Computed values

## Cs₂TlCrBr₆ (Fm-3m, No. 225)
r2SCAN+U+rVV10 results
heat of formation: -1.4 eV atom⁻¹

## CsRbK2OCl2 (I4mm)
r2SCAN+rVV10 results
effective mass of electrons: 0.47 mₑ

## scheelite-type SrMoO₄ (I4₁/a, No. 88)
hybrid DFT (HSE06) results
calculated direct band gap: 5.25 eV
calculated band gap including spin-orbit coupling: 5.25 eV

## Y₂Pd₄InSi₃ (P-4m2, No. 115)
DFT (r2SCAN) results
Fermi-level density of states: 0.47 per eV per atom

## CrV₃(PO₄)₆ (R3, No. 146)
r2SCAN+U results
mean Cr Bader volume: 7.5 Å³
mean V Bader volume: 6.1 Å³
mean P Bader volume: 2.8 Å³
mean O Bader volume: 15.4 Å³

## TaMnFeIr (F-43m, No. 216)
DFT (r2SCAN) results
average volume per atom: 14 Å3/atom

## Tl(HF)₂(AsF₆)F₂ (P2₁/c, No. 14)
hybrid DFT (HSE06) results
calculated band gap: 4.0 eV

## YbHg (Pm-3m, No. 221)
DFT (r2SCAN) results
incompressibility: 54 GPa

## Ba₂Cu₃GaSn₄ (P-4m2, No. 115)
DFT (r2SCAN) results
occupation n_5p per Ba atom: 6.0
centroid of the occupied Ba 5p PDOS (E_F = 0): -13.52 eV
occupation n_3d per Cu atom: 9.8
centroid of the occupied Cu 3d PDOS (E_F = 0): -2.94 eV
occupation n_4s per Ga atom: 1.2
centroid of the occupied Ga 4s PDOS (E_F = 0): -6.57 eV

## ScMgZr₆ (Amm2, No. 38)
DFT (r2SCAN) results
average volume per atom: 23 Å3/atom

## La6Mg23P (Fm-3m)
DFT (r2SCAN) results
heat of formation: -0.2 eV atom⁻¹

## CsBa₂(N₃)₅ (Pnma, No. 62)
DFT (r2SCAN) results
cesium electric field gradient (V_zz): 5.67 ×10²¹ V/m²
asymmetry parameter η of the Cs EFG tensor: 0.17
magnitude of C_Q(Cs): 0.470 MHz
highest Cs NQR frequency: 0.100 MHz
barium electric field gradient (V_zz): 4.59 ×10²¹ V/m²
asymmetry parameter η of the Ba EFG tensor: 0.61

## Zr4GaSi (P4/mcc)
DFT (r2SCAN) results
ε″ (interband, 3 eV): 13
ε″ (interband, 5 eV): 8.9

## Sr₃Pd₂Au₂Ge₄ (Immm, No. 71)
DFT (r2SCAN) results
mean Bader effective charge Q_B of Sr: 1.44 e
mean Bader effective charge Q_B of Pd: -0.61 e
mean Bader effective charge Q_B of Au: -1.04 e
mean Bader effective charge Q_B of Ge: -0.25 e

## Ba5Zn (P4/mmm)
DFT (r2SCAN) results
mean Bader effective charge Q_B of Ba: 0.29 e
mean Bader effective charge Q_B of Zn: -1.47 e

## LiRh(CO₃)₂ (R-3, No. 148)
DFT (r2SCAN) results
heat of formation: -1.5 eV atom⁻¹